Computed values

Within r²SCAN, Y substituting for Ca (16-fold site) in Ca3Au2Ga7 in C2/m (1 in 9) is found to have a substitutional energy of -0.51 eV.
Neutral antisite Ga on the In sublattice (Ga_In) (site 3 of 3) in ordered In0.375Ga0.625Sb in Pmm2, orthorhombic (32 atoms per supercell, pure elements as reference) was studied in PET-OMat-S (machine-learned potential), where its formation energy equals -0.11 eV.
A neutral V-on-Ti antisite (site 1 of 2) in Ti3VMn4 in P4/mmm (32-atom cell) was studied in r²SCAN, where its average outward breathing displacement of the defect's nearest neighbours equals -0.040 Å and its displacement d_max of the most displaced host atom equals 0.040 Å.
Within r²SCAN, the (001) surface of Ca4Mg in P-421c (15.4 Å film) is found to have an average distance from each atom to its closest neighbor of 3.362 Å, a geometric slab thickness excluding atomic radii of 13.75 Å and a minimum interatomic distance of 3.353 Å.
Within r²SCAN+rVV10, a neutral Tl interstitial in TlCr5Se8 in C2/m (28-atom cell) is found to have a net μ_spin per cell of 31 μB and a maximum local spin moment of 3.172 μB.
A neutral Cd vacancy (site 3 of 3) in MgCd3Zn2O6 in Pm (24-atom cell) was studied in r²SCAN+D4, where its net μ_spin per cell equals 1.992 μB and its maximum local spin moment equals 0.615 μB.
The neutral Ga vacancy (V_Ga) (5-fold site) in Ga3RhSr in I4mm, tetragonal (25 atoms/cell) was studied in LDA, where its density of states within about 0.4 eV of the Fermi energy equals 0.544 states/eV per atom.
A (100) slab of CuRh3 in I4/mmm, tetragonal (9.3 Å thick film) was studied in r²SCAN, where its average distance from each atom to its closest neighbor equals 2.612 Å, its geometric slab thickness excluding atomic radii equals 7.449 Å and its minimum interatomic distance equals 2.592 Å.
scandium(III) selenide in P2_1/m, monoclinic was studied in PET-OMat-S (machine-learned potential), where its formation energy equals -1.68 eV per atom.
Within BEEF-vdW, the neutral Pt vacancy (V_Pt) in Pd2PtFe in P4/mmm, tetragonal (32 atoms per supercell, pure elements as reference) (remark: doubtful: it includes the strain energy of another functional's geometry) is found to have a formation energy of 1.05 eV.
A neutral Li interstitial in Se in P212121 (32-atom cell) was studied in r²SCAN+D3(BJ), where its displacement d_max of the most displaced host atom equals 1.513 Å.
Within rVV10, the neutral Se vacancy (V_Se) (next to 1 Hf and 2 Zr) in Zr3HfS4Se4 in P3m1, trigonal (36 atoms/cell) is found to have a calculated max. energy gap near E_F of 0.913 eV and a calculated E_LUMO − E_HOMO of 0.000 eV.
Within SevenNet-0 (machine-learned potential), Ta8HfVB12 in C2/m is found to have a compression modulus of 273 GPa.
Co3Ga in I4/mmm was studied in PBEsol, where its calculated band gap E_g equals 0.00 eV.
A (010) slab of WYO4 in C2/c, monoclinic (5.5 Å thick film) was studied in SevenNet-0 (machine-learned potential), where its specific surface energy equals 0.52 J m⁻².
Within r²SCAN, a (11-20) slab of AlGaInAs3 in P3m1, trigonal (8.2 Å thick film) is found to have an ionization potential of 5.34 eV.